First-principles data

α-CaF2, F self-interstitial (F_i), ground-state configuration in each charge state | hybrid DFT (HSE06) (remark: the supercell may bias an open shell's anisotropy; not checked against measurements) | slope of the formation energy with tensile biaxial strain in the (001) plane (charge 0): -58 meV/% | slope of the formation energy with tensile strain under uniaxial stress along [110] (charge 0, minimum over orientations): -29 meV/% | slope of the formation energy with tensile strain under uniaxial stress along [110] (charge 0, maximum over orientations): -1 meV/%
gaseous Hf(NH2)(NMe2)3, name: amidotris(dimethylamido)hafnium | binary-encounter-Bethe (BEB) theory on Hartree-Fock orbitals with an ωB97M-V threshold (remark: not checked against measurements; Hartree-Fock's electronic state may differ from DFT's) | total electron-impact ionization cross section at 8 eV: 0.0759 Å² | total electron-impact ionization cross section at 10 eV: 0.744 Å² | total electron-impact ionization cross section at 12 eV: 1.92 Å² | total electron-impact ionization cross section at 15 eV: 4.48 Å² | total electron-impact ionization cross section at 20 eV: 10.7 Å² | total electron-impact ionization cross section at 30 eV: 20.2 Å²
rutile TiO2/ZrO2 (001) superlattice, 3 and 1 cation planes in turn, stress-free, space group Imma | r²SCAN+rVV10 (remark: not checked against measurements) | calculated band gap: 2.5 eV
homogeneous gas reaction PtCl2(CO)2 + SiF2 → Pt(SiClF2)Cl(CO)2 (bond insertion) | CCSD(T)//ωB97X-D3(BJ) (remark: the same calculation in ωB97M-V missed its lab check on transition metals' reaction enthalpies) | reaction enthalpy at 298 K: -265.9 kJ/mol
WCl5 on dehydrated amorphous SiO2 with strained, exposed Si and 1.4 free OH/nm², molecular adsorption, coverage 0.69 nm⁻² | HSE06-D3//r²SCAN+rVV10 (remark: the same calculation in r2SCAN+rVV10 missed its lab check; one small patch, and a learned potential made the glass; the surface is metastable, as it has a lower form; at best metastable, as a reacted form is lower in r2SCAN+rVV10; a bond of the surface opens) | adsorption energy (negative if bound): -1.48 eV
Ir (Fm-3m), strained along the (111) plane normal, no lateral cell relaxation | RPBE (remark: not checked against measurements; in r2SCAN an instability sets in before the peak) | ideal strength in uniaxial strain (first peak of the true stress): 46.8 GPa | engineering tensile strain at the peak stress: 18 %
(0001) surface of β-Si3N4 with 6.0 OH and 6.0 NH groups per square nanometre, bis(dimethylamino)dimethylsilane adsorbed, 1.50 nm² supercell, gas pressure 10 Pa | transition-state theory on ωB97M-V//r²SCAN+rVV10 (remark: not checked against measurements; the slab has a lower form) | log10 of the equilibrium fractional coverage by the intact molecule, ignoring reactions (250 °C): -5.5
anatase TiO2 (I41/amd), interstitial Zr, in the lowest form on its migration path | hybrid DFT (HSE06) (remark: not checked against measurements) | lowest principal value of the elastic dipole (positive if it expands the crystal) (charge +4, Fermi level at the valence band top): 28.2 eV | middle principal value of the elastic dipole (positive if it expands the crystal) (charge +4, Fermi level at the valence band top): 38.5 eV | highest principal value of the elastic dipole (positive if it expands the crystal) (charge +4, Fermi level at the valence band top): 40.9 eV
bare Ru(0001), C atom (in C2H6Al; bonded to 3 H and Al, and to Ru of the surface) of the adsorbed product of the step AlMe3 → AlMe2* + Me*, coverage 0.99 per nm² | PBEsol ΔSCF on r²SCAN+rVV10 geometries (remark: its lab check passed, but had no case like this; the product may have lower forms) | core-level C 1s binding energy (from the Fermi level, calibrated to one measured line): 283.65 eV
one H2 molecule on free-standing monolayer 1H-WS2 with one S vacancy in the upper face, in its physisorption well on the upper side | r²SCAN+rVV10 (remark: the molecule can also react with the sheet) | height of its centre of mass above the sheet's mid-plane: 3.80 Å | lateral distance of its centre of mass from the defect's centre: 0.03 Å | acute angle between the molecule's axis and the sheet's normal: 22 degrees | Bader charge of the molecule: -0.01 e | shortest distance from the molecule's H to the sheet's W: 3.83 Å | shortest distance from the molecule's H to the sheet's S: 3.49 Å
m-HfO2, substitutional Al on the Hf site (Al_Hf), total magnetic moment 2 μB for q = +1 and 1 μB for q = 0 | hybrid DFT (HSE06) (remark: the same atoms are lower as another defect; such energies were too low in their lab check) | vertical emission energy if radiative (electron capture at charge +1): 4.06 eV
Cu(111) (bare) versus SiOCH, represented by methylated amorphous SiO2 with 2.8 Si–CH3 and 1.4 OH per nm², initial uptake of bis(cyclopentadienyl)ruthenium after the inhibitor acetic acid (100 Pa; a layer with a one-molecule gap in each cell wherever it stays, which leaves SiOCH with none), precursor partial pressure 10 Pa | transition-state theory on rev-vdW-DF2//r²SCAN+rVV10 (no better than guessing on published processes) (remark: this method missed its lab check on sticking probabilities; first steps on ideal surfaces, not a film's selectivity; one patch of a glass that a learned potential made; the slab may have a lower form; this approach missed its lab check on selectivity; uptake on Cu(111) is rough; uptake on SiOCH may be too low) | log10 of the uptake rate on Cu(111) over that on SiOCH (150 °C): -6.8 | log10 of the uptake rate on Cu(111) over that on SiOCH (250 °C): -6.3 | log10 of the uptake rate on Cu(111) over that on SiOCH (350 °C): 8.5
IrH(CO)3(a) → Ir(CO)3(a) + H(a) on IrAl(110)-Al/Ir | r²SCAN+rVV10//rev-vdW-DF2 (remark: the same calculation in rev-vdW-DF2 missed its lab check) | activation barrier from the adsorbed reactant: 0.05 eV
Zn single atom on defective free-standing 1H-WS2 monolayer with a four-atom vacancy (1 W + 3 neighbouring S) cut from the upper side, adsorbed from above, 77-atom sheet supercell | r²SCAN+rVV10 | highest filled level relative to the vacuum (on the atom's side): -5.73 eV | lowest empty level relative to the vacuum (on the atom's side): -5.08 eV
gas-phase dissociative electron attachment e⁻ + WO2(OH)(OtBu) → WO2(OtBu) + OH⁻ | PBE0-D3(BJ)//ωB97X-D3(BJ) (remark: not checked against measurements) | thermochemical threshold energy at 0 K: 3.44 eV
am-Ga2O3, O atom (bonded to 3 Ga; 3.44 Å from the defect) at an O vacancy (charge +2; the missing O was bonded to 3 Ga; nearest metals Ga at 2.1 Å, Ga at 2.1 Å, Ga at 2.3 Å, Ga at 2.7 Å and Ga at 3.1 Å) | HSE06 on r²SCAN geometries (remark: such values missed their lab check; a learned potential made the glass) | quadrupole coupling C_Q of ¹⁷O: 6.27 MHz